First-principles data

formula, space group, method, result
Gd₂Ni₃Si₅, Ibam, r2SCAN, elastic modulus c44 99.4 GPa; elastic modulus c55 87.7 GPa; elastic modulus c66 108 GPa
Y₅CuTe₄, I4/m, r2SCAN+rVV10, elastic modulus c11 122 GPa; elastic modulus c12 35.7 GPa; elastic modulus c13 19.4 GPa; elastic modulus c33 164 GPa; elastic modulus c44 24.9 GPa; elastic modulus c66 35.0 GPa
W₂IrPt, Pmm2, r2SCAN, elastic modulus c44 187 GPa; elastic modulus c55 161 GPa; elastic modulus c66 174 GPa
MgRhGa₂, P2₁/c, r2SCAN, elastic modulus c11 156 GPa; elastic modulus c12 78.3 GPa; elastic modulus c13 64.9 GPa; elastic modulus c22 156 GPa; elastic modulus c23 82.1 GPa; elastic modulus c33 187 GPa
VFeIr6, P4/mmm, r2SCAN, elastic modulus c11 512 GPa; elastic modulus c12 235 GPa; elastic modulus c13 232 GPa; elastic modulus c33 504 GPa; elastic modulus c44 237 GPa; elastic modulus c66 255 GPa
Ag₃Zn₂In, Pmmn, r2SCAN, elastic modulus c11 146 GPa; elastic modulus c12 69.3 GPa; elastic modulus c13 72.9 GPa; elastic modulus c22 104 GPa; elastic modulus c23 74.8 GPa; elastic modulus c33 113 GPa
SmMnSi, P4/nmm, r2SCAN, elastic modulus c11 156 GPa; elastic modulus c12 33.8 GPa; elastic modulus c13 51.4 GPa; elastic modulus c33 144 GPa; elastic modulus c44 60.9 GPa; elastic modulus c66 73.4 GPa
K₂RaSnTe₄, I-42m, r2SCAN+rVV10, elastic modulus c11 37.8 GPa; elastic modulus c12 9.4 GPa; elastic modulus c13 11.4 GPa; elastic modulus c33 45.1 GPa; elastic modulus c44 3.8 GPa; elastic modulus c66 2.2 GPa